SrCaY4S8 (strontium calcium yttrium sulfide) (space group R3m), neutral Sr-on-Y antisite (Sr_Y) (6-fold site), 28-atom host supercell, chemical potentials taken from the elemental phases
functional: r2SCAN+rVV10
defect formation enthalpy ΔH_f: 2.8 eV

Ti-Ta-W compound TiTaW2 (space group P4mm), neutral H interstitial (H_i), 32-atom host supercell, chemical potentials taken from the elemental phases
functional: DFT-PBEsol
defect formation enthalpy ΔH_f: -0.7 eV

FePdNi2Pt (space group P1)
functional: DFT-r2SCAN
density of states N(E) averaged over approximately E_F ± 0.4 eV: 0.746 states/eV per atom
spin polarisation near the Fermi level: -58.90 %
largest on-site spin moment: 3.268 μB
excess enthalpy over a mechanical mixture of P-1 FePdNi3 and P-1 FePdPt3: -30.81 meV per atom

AlGaSSe2 (space group Cc)
functional: TASK
remark: doubtful
electron band mass: 0.37 mₑ

AgTl3Te2 (silver thallium telluride) (space group P2_1/c), neutral Tl-on-Ag antisite (Tl_Ag), 24-atom host supercell, chemical potentials taken from the elemental phases
functional: DFT-r2SCAN
defect formation enthalpy ΔH_f: 0.2 eV

L12 Pd3Sn (space group Pm-3m), substitutional Ni impurity at the Pd site (Ni_Pd), substitution level 1/24
functional: DFT-r2SCAN
total spin moment m_s of the cell: 0.074 μB
largest on-site spin moment: 0.092 μB

Rb2NaTlF6 (rubidium sodium thallium fluoride) (space group Fm-3m), substitutional In impurity at the Tl site (In_Tl), substitution level 1/4
functional: TM
remark: doubtful: it includes the strain energy of another functional's geometry
substitution energy E_sub: -3.0 eV

Ba2MgAu3Ge4 (barium magnesium gold germanide) (space group P-4m2), substitutional Ga impurity at the Ge site (Ga_Ge) (site 1 of 3), substitution level 1/16
functional: DFT-HSE06
substitution energy E_sub: -0.3 eV

Pt-Ni-Cu-Al compound PtNiCuAl3 (space group P3m1)
functional: DFT-r2SCAN
density of states N(E) averaged over approximately E_F ± 0.4 eV: 0.258 states/eV per atom

ZnSe (zinc selenide) (space group P4/nmm)
functional: rVV10
Hill shear modulus: 16.91 GPa
Young's modulus (Voigt–Reuss–Hill average): 42.17 GPa
second-order elastic constant C11: 78.77 GPa
second-order elastic constant C12: 15.34 GPa
second-order elastic constant C13: 18.60 GPa
second-order elastic constant C33: 24.75 GPa
experiment: ZnSe (F-43m): shear modulus 29 GPa (polycrystal, 298 K), Young's modulus 67 GPa (polycrystal, standard CVD)

SrLaTeSe (space group R3m), (11-20) surface, 8.8 Å film
functional: r2SCAN+rVV10
work function: 2.5 eV

Bi4V2O11 (bismuth vanadium oxide) (space group P-1), neutral vanadium-on-Bi antisite (site 2 of 2), 34-atom host supercell
functional: BEEF-vdW
theoretical energy gap between occupied and unoccupied states: 0.858 eV

NpSe (neptunium selenide) (space group Fm-3m), (110) surface plane, slab thickness = 6.0 Å
functional: DFT-PBEsol
work function: 2.9 eV

ScV3Ir12 (space group Im-3m)
functional: DFT-r2SCAN
formation energy per atom: -0.6 eV/atom

Fr2NaTlCl6 (francium sodium thallium chloride) (space group Fm-3m), substitutional Hg impurity at the Na site (Hg_Na), substitution level 1/4
functional: rMS-RPBEl
remark: doubtful: it includes the strain energy of another functional's geometry
substitution energy E_sub: 3.1 eV

Ti-Ni-Pd compound TiNi2Pd (space group P4/mmm)
functional: RPA@r2SCAN
excess enthalpy over a mechanical mixture of Pm-3m TiPd3 and Pm-3m TiNi3: 12.18 meV per atom

Ca2Rh6B (space group Fm-3m), (111) surface, 14.0 Å film
functional: DFT-HSE06
work function: 3.8 eV

YVO4 (yttrium vanadium oxide) (space group I4_1/amd), substitutional Ba impurity at the Y site (Ba_Y), substitution level 1/6
functional: DFT-r2SCAN
lattice parameter a: 7.238 angstrom
c: 6.383 angstrom
average of the 8 shortest interatomic distances from the doping site: 2.565 angstrom
relative variation of the volume per atom: 4.463 %

SrCaSi4 (space group P-3m1)
functional: DFT-HSE06
density of states N(E) averaged over approximately E_F ± 0.4 eV: 0.131 states/eV per atom

Ta-Nb-Mn compound Ta2Nb2Mn (space group I4/mmm), substitutional Sc impurity at the Ta site (Sc_Ta), substitution level 1/10
functional: DFT-PBEsol
substitution energy E_sub: 0.7 eV

Sr2IrGaO6 (strontium iridium gallium oxide) (space group C2/m), neutral O interstitial (O_i), 30-atom host supercell, chemical potentials taken from the elemental phases
functional: MACE-MPA-0 (machine-learned potential)
defect formation enthalpy ΔH_f: 1.1 eV

Fe-Co compound FeCo4 (space group I4/m), (110) surface plane, slab thickness = 8.8 Å
functional: DFT-r2SCAN
density of states N(E) averaged over approximately E_F ± 0.2 eV: 0.784 states/eV per atom
spin polarisation near the Fermi level: -69.06 %
largest on-site spin moment: 2.950 μB

CaCu2Zn2 (space group I4/mmm), neutral Zn vacancy (5-fold site), 30-atom cell
functional: vdW-DF2
density of states N(E) averaged over approximately E_F ± 0.4 eV: 0.443 states/eV per atom

Cs2PbF6 (space group P-3m1), (11-20) surface, 12.8 Å film
functional: DFT (LDA)
CBM depth below vacuum: 4.8 eV